Calculated properties

r2SCAN+rVV10 run on FrEuPS4 in P21/m finished: magnetic moment = 1.00 μB/atom
r2SCAN run on Np₃CeS₄ in Cmmm finished: magnetic moment = 0.00 μB/atom
r2SCAN run on RhAc₂K₂O₇ in R3̄c finished: magnetic moment = 0.00 μB/atom
r2SCAN run on Zn₂AgSr₆ in C2/m finished: magnetic moment = 0.04 μB/atom
r2SCAN run on B11 AgTi in P4/nmm finished: magnetic moment = 0.00 μB/atom
r2SCAN run on La2MgZn3 in P-3m1 finished: magnetic moment = 0.00 μB/atom
r2SCAN+U+rVV10 run on CrTl₂KCl₆ in P2₁/c finished: magnetic moment = 0.30 μB/atom
r2SCAN run on TiMn₃Cu₂S₈ in R3̄m finished: magnetic moment = 0.79 μB/atom
r2SCAN run on Al₃CoSc₆ in P2₁/m finished: magnetic moment = 0.00 μB/atom
r2SCAN run on MnCo₂S₄ in P4₁22 finished: magnetic moment = 0.14 μB/atom
r2SCAN run on YbRe2 in P63/mmc finished: magnetic moment = 0.00 μB/atom
r2SCAN+rVV10 run on ZrFeKSe₃ in P2₁/m finished: magnetic moment = 0.00 μB/atom
r2SCAN+rVV10 run on Np₃CaCs₃S₈ in R3̄m finished: magnetic moment = 0.67 μB/atom
r2SCAN run on ThKRb₂F₈ in I4̄m2 finished: magnetic moment = 0.08 μB/atom
r2SCAN+U run on IrMnBi₂O₈ in Cmmm finished: magnetic moment = 0.00 μB/atom
r2SCAN run on Cu₃La₃Si in C2/m finished: magnetic moment = 0.06 μB/atom